Calculated properties

## clean a-InGaZnO4 slab, surface Ga atom (bonded to 4 O, and to N of the adsorbate; 2.0 Å below the adsorbate-free surface's top heavy atom) beside intact adsorbed Zr(NMe2)4, θ = 0.86 nm⁻²
r²SCAN ΔSCF on r²SCAN+rVV10 geometries results
remark: its lab check passed, but had no case like this; one small patch, and a learned potential made the glass; partly dissociated, with a bond stretched by over 18%
ΔE_B(Ga 2p3/2) relative to the substrate line: 0.01 eV
initial-state component of the Ga 2p3/2 binding energy shift with respect to the substrate line: -0.06 eV
core-hole screening contribution to the Ga 2p3/2 BE shift relative to the substrate signal: 0.07 eV